Computed values

Compound, Space group, Functional, Remark, N(E) within ~0.2 eV of EF [states/eV per atom]
tetragonal La4Pb2O, I4/mmm, BEEF-vdW, "doubtful: the average over energy may be far from the value at the Fermi level itself, and can even change the other way", 1.293